First-principles data

[DFT-r2SCAN] Na2ZrBr6 (Fm-3m, no. 225) (remark: without LO-TO splitting): highest-frequency Γ mode without LO–TO splitting = 232 cm-1
[HISS] 2H-silver aluminium oxide: computed lowest direct bandgap = 4.777 eV
[DFT-r2SCAN] wurtzite cadmium monosulfide (P63mc, no. 186), under +2.25% shear between [0001] and [1-100]: ΔE vs. the undeformed cell = 0.589 meV atom⁻¹, shearing stress (τ) = 0.329 GPa
[r2SCAN+D3(BJ)+SOC] Hg3Zn5S8 (P3m1, no. 156) (remark: doubtful: it includes the strain energy of another functional's geometry): formation energy per atom = -0.7 eV per atom
[DFT-PBEsol] SnPbO3 (R3, no. 146) (remark: doubtful: the cell and its end members may not have kept one structure): E_mix (ref. Pb2O3 and Sn2O3, both R-3) = 5.285 meV atom⁻¹
[PET-MAD-S 1.6 (machine-learned potential)] TaIr3Al2 (P4/mmm): volume per atom = 14 A^3/atom
[PET-MAD-S 1.6 (machine-learned potential)] ScB3N4 (Pm, no. 6): formation energy per atom = -1.1 eV per atom
[PET-OMAD-S (machine-learned potential)] AuInTe2 (P1, no. 1): lowest zone-center optical phonon frequency (negative if imaginary) = 16.20 cm-1
[WC] CaPd2Au4 (I4/mmm, no. 139) (remark: doubtful: it includes the strain energy of another functional's geometry): formation energy per atom = -0.4 eV per atom
[DFT-HSE06] GaAl2As2Sb (Imm2, no. 44), ε_biax = +3.6% in the (010) plane, all other strains zero: computed lowest direct bandgap = 1.332 eV
[HISS] rock-salt SnTe (Fm-3m), -1.5% uniaxial strain along [001]: computed bandgap energy = 0.3 eV; vs measured: unstrained SnTe (NaCl type, Fm-3m): band gap = 0.18 eV (at L)
[r2SCAN+D3(BJ)] Sb4Se4Br3Cl (Cm, no. 8): cell length a = 26.39 angstrom, lattice parameter b = 4.009 angstrom, cell parameter along the c axis = 6.939 angstrom, D_calc = 5.053 g cm⁻³, average distance from each atom to its closest neighbor = 2.834 angstrom, interaxial angle β in the conventional cell = 105.2 degrees
[M06-HF] Na2HgSiSeTe3 (Cm, no. 8) (remark: doubtful): computed bandgap energy = 5.6 eV
[DFT-HSE06] HfPd3 (Pm-3m, no. 221) (remark: without LO-TO splitting): highest-frequency Γ mode without LO–TO splitting = 202 cm-1
[DFT-r2SCAN] Hf2CrMn3 (R-3m, no. 166) (remark: doubtful): lowest zone-center optical phonon frequency (negative if imaginary) = 138.9 cm-1
[DFT (LDA)] P2Te5 (Fdd2): volume per atom = 35 A^3/atom
[GFN1-xTB (tight binding)] Ga2Al4PNAs4 (Cm, no. 8): volume per atom = 20 A^3/atom
[r2SCAN+D3(BJ)] Y2OH4 (R-3m, no. 166): formation energy per atom = -1.4 eV per atom
[DFT (LDA)] AgCd2AlTe4 (I-42m, no. 121), under 3 GPa pressure: computed bandgap energy = 0.9 eV
[DFT-r2SCAN] BaSrAuSb (F-43m, no. 216): bulk modulus K = 37 GPa
[optB88-vdW] LuNi4Sn (F-43m): density of electronic states g(E) within roughly 0.2 eV on either side of the Fermi level = 0.869 states/eV per atom
[PET-OMAD-S (machine-learned potential)] Zr2AgAl (P4/mmm, no. 123), +1% axial strain in the [110] direction: ΔE vs. the undeformed cell = 0.679 meV atom⁻¹, uniaxial stress (+ tensile, − compressive) = 1.182 GPa
[PET-OMat-S+D3(BJ) (machine-learned potential)] MgZn7S5Se3 (P3m1): lowest zone-center optical phonon frequency (negative if imaginary) = 26.58 cm-1, mean κ_lat (T = 300 K) = 10.61 W/m-K, 300 K lattice thermal conductivity (LTC) transverse to the c axis = 11.96 W/m-K, lattice thermal conductivity κL along c at room temperature = 7.897 W/m-K, mean κ_lat of the monoisotopic crystal at room temperature = 11.10 W/m-K
[DFT-r2SCAN] WSiC2 (Pmc21, no. 26): D_calc = 8.819 g cm⁻³, average distance from each atom to its closest neighbor = 1.910 angstrom, cell length a = 3.212 angstrom, lattice parameter b = 6.143 angstrom, cell parameter along the c axis = 4.503 angstrom, average of the 5 shortest interatomic distances from the W site = 2.161 angstrom
[PET-OMAD-S (machine-learned potential)] BeHg4Se5 (I-4, no. 82), (001) in-plane biaxial strain of +1% (remark: without LO-TO splitting): highest-frequency Γ mode without LO–TO splitting = 441 cm-1
[PET-OMAD-S (machine-learned potential)] Sr3YSi4 (Cm): polycrystalline transverse sound velocity = 2.754 km/s, Debye temperature from elastic wave velocities = 311.8 K
[DFT-HSE06] BaLaZn2Si2 (P-3m1, no. 164), (0001) in-plane biaxial strain of +1%: density of electronic states g(E) within roughly 0.2 eV on either side of the Fermi level = 0.476 states/eV per atom, ΔE vs. the undeformed cell = 2.374 meV atom⁻¹, mean in-plane stress σ∥ (positive = tensile) = 1.421 GPa
[HSE12s+SOC] HfIrCuIn (F-43m): density of electronic states g(E) within roughly 0.2 eV on either side of the Fermi level = 0.531 states/eV per atom, mean Fermi velocity ⟨vF⟩ = 4.761 10⁵ m/s
[WC] CaRhP (P63/mmc, no. 194), in the unit cell of CaAuP: computed bandgap energy = 0.0 eV
[DD-r2SCANH] K2Na2GeO4 (C2/m): computed lowest direct bandgap = 3.590 eV
[rVV10] AgSbAsF12 (P1, no. 1): volume per atom = 14 A^3/atom
[DFT-HSE06] Na2HgSnCl6 (R3, no. 146): computed bandgap energy = 2.6 eV